DFT results

rev-vdW-DF2 run on adsorbed SiIN(C(CH₃)(NCH₃))(CH₃) on the Si-terminated NiSi₂(111) surface finished: Si–I bond length in the adsorbate = 2.51 angstrom